DFT results

- ZrBaTe3 in Pnma, no. 62: r²SCAN+rVV10 nearest neighbours (Zr–Te) 2.81 Å, nearest neighbours (Ba–Te) 3.52 Å
- Pt5Ni7 in C222, no. 21: DFT (r2SCAN) nearest neighbours (Ni–Ni) 2.53 Å, nearest neighbours (Pt–Pt) 2.59 Å, nearest neighbours (Ni–Pt) 2.61 Å
- MgSrBaAs2 in Cmc2_1, no. 36: r²SCAN+rVV10 nearest neighbours (Mg–As) 2.67 Å, nearest neighbours (Sr–As) 3.06 Å, nearest neighbours (Ba–As) 3.20 Å
- Au5Cu2La5 in C2/m, no. 12: DFT (r2SCAN) nearest neighbours (Cu–Au) 2.59 Å, nearest neighbours (Au–Au) 3.03 Å, nearest neighbours (La–Cu) 3.08 Å, nearest neighbours (La–Au) 3.10 Å
- CuCaBN in P4/nmm, no. 129: DFT (r2SCAN) nearest neighbours (B–N) 1.36 Å, nearest neighbours (Cu–B) 2.24 Å, nearest neighbours (Ca–N) 2.42 Å
- Cr5CuS8 in F-43m, no. 216: DFT (r2SCAN) nearest neighbours (Cu–S) 2.29 Å, nearest neighbours (Cr–S) 2.31 Å
- Cu3CaBa2F14 in C2/c, no. 15: DFT (r2SCAN) nearest neighbours (Cu–F) 1.87 Å, nearest neighbours (Ca–F) 2.26 Å, nearest neighbours (Ba–F) 2.64 Å
- Cu2ZrSn2S5 in C2/m: DFT (r2SCAN) nearest neighbours (Cu–S) 2.24 Å, nearest neighbours (Zr–S) 2.60 Å, nearest neighbours (Sn–S) 2.82 Å